DFT results

Formula  Symmetry  Functional  ρλ along the worst axis [×10⁻¹⁶ Ω m²]
AuPd₆Mo  P4/mmm  r2SCAN meta-GGA  63.4
ZnFe₃C  R3̄m  r2SCAN meta-GGA  22.1
Sc₄CBr₄Cl  C2/m  r²SCAN+rVV10  239
Zr₅Ge₃  I4/mcm  r2SCAN meta-GGA  35.9